First-principles data

Task: estimate the PBE+D3(BJ) result for W3MoSe4Te4 (Pmm2) (-2% uniaxial strain along [001]).
Answer: ΔE vs. the undeformed cell 4.512 meV atom⁻¹ and uniaxial tensile stress (negative in compression) -3.207 GPa

Task: estimate the RPBE result for rutile vanadium dioxide (P4₂/mnm, No. 136).
Answer: magnetization M 0.3 Bohr magnetons per atom

Q: What does PBE give for BiGaO₃ (R-3c, No. 167)?
A: The enthalpy of formation is -1.4 eV per atom.

Task: estimate the PBEsol result for Cd₂MgSe₂Te (P3m1, No. 156).
Answer: hole effective mass m_h* harmonically averaged over directions 0.266 m₀

Task: estimate the PBE+U result for K2PdNi3O6 (C2/m).
Answer: enthalpy of formation -1.2 eV per atom

Q: What does PBEsol give for BaCuGaP₂ (I-4m2, No. 119) (uniaxial [100] strain of +0.5%)?
A: The ΔE vs. the undeformed cell is 0.156 meV atom⁻¹.

Task: estimate the PET-OMAD-S (machine-learned potential) result for In4S5Se (C2) (+0.5% uniaxial strain along [100]) (remark: without LO-TO splitting).
Answer: highest optical phonon frequency at Γ 326 cm-1

Q: What does SevenNet-l3i5 (machine-learned potential) give for AgCl₂Li (R-3m, No. 166) (uniaxial [1-100] strain of -1.6%) (remark: without LO-TO splitting)?
A: The highest optical phonon frequency at Γ is 259 cm-1.

Q: What does PBEsol give for wurtzite gallium arsenide (P6₃mc, No. 186) (+2% (10-10) biaxial strain)?
A: The lowest q = 0 optical phonon frequency ν_opt (minus sign if imaginary) is 56.78 cm-1.

Task: estimate the optB88-vdW result for 2H-tungsten diselenide (+2% (0001) biaxial strain).
Answer: lowest q = 0 optical phonon frequency ν_opt (minus sign if imaginary) 20.01 cm-1

Q: What does PBEsol give for Fe₂MnNi₉ (P4/mmm, No. 123)?
A: The average DOS within approximately ±0.4 eV of the Fermi level is 0.851 states/eV per atom, the near-E_F spin polarization is -34.04 % and the maximum local spin moment is 3.213 μB.

Task: estimate the PBEsol result for Ag₂BrCl₄Li₃ (R3m, No. 160).
Answer: hole effective mass m_h* harmonically averaged over directions 1.423 m₀

Q: What does PBEsol give for BBr₃Ca₃N₂ (R32, No. 155)?
A: The effective mass of electrons is 0.38 m₀.

Task: estimate the r²SCAN result for As₂NbP₂W (Cm, No. 8) (uniaxial [001] strain of -3%).
Answer: distance from niobium to the furthest atom in its first coordination sphere 3.368 Å and mean transverse normal strain 1.007 %

Q: What does r²SCAN give for AuZr (Pm-3m, No. 221)?
A: The average DOS within approximately ±0.2 eV of the Fermi level is 1.363 states/eV per atom and the ⟨v_F⟩ is 3.551 10⁵ m/s.

Q: What does r2SCAN+rVV10 give for ordered Ta₀.₅Nb₀.₅C (P-6m2, No. 187) (3 GPa)?
A: The volume is 11 Å³ per atom.